Crystal & Symmetry & Functional & Result \\
\hline
SrCd2Cl6 & P-31m & r2SCAN with spin–orbit coupling & spin-orbit-induced spin splitting in the valence band 0.00 meV; valence-band spin-splitting strength α$_{v}$ 0.00 eV Å; conduction band spin-splitting energy 0.00 meV; CB spin-splitting coefficient α 0.00 eV Å \\
orthorhombic Cs$_{2}$(HF)(HF$_{2}$)Cl & Fmm2, orthorhombic & r2SCAN with spin–orbit coupling & spin-orbit-induced spin splitting in the valence band 10 meV; valence-band spin-splitting strength α$_{v}$ 0.08 eV Å; conduction band spin-splitting energy 0.00 meV \\
triclinic C$_{8}$H$_{11}$Cl$_{2}$NPtSe & P-1, triclinic & r2SCAN with spin–orbit coupling & spin-orbit-induced spin splitting in the valence band 0.00 meV; valence-band spin-splitting strength α$_{v}$ 0.00 eV Å; conduction band spin-splitting energy 0.00 meV; CB spin-splitting coefficient α 0.00 eV Å \\
tetragonal MgAl$_{2}$Te$_{4}$ & P-42m, tetragonal & r2SCAN with spin–orbit coupling & spin-orbit-induced spin splitting in the valence band 0.00 meV; valence-band spin-splitting strength α$_{v}$ 0.09 eV Å; conduction band spin-splitting energy 11 meV; CB spin-splitting coefficient α 0.43 eV Å \\